Simulation summary

crystal	functional	Mg height above the topmost atoms of the clean surface [Å]	Mg displacement from the ideal lattice site [Å]	nearest-neighbor Mg–Si distance [Å]	nearest-neighbor Mg–Mo distance [Å]	Bader charge on Mg [e]	largest atomic displacement in the host lattice [Å]
hexagonal MoSi$_{2}$(10-11), Si-terminated, with one Si at 4.5 Å depth replaced by Mg	rev-vdW-DF2	-4.52	0.02	2.58	2.65	1.47	0.12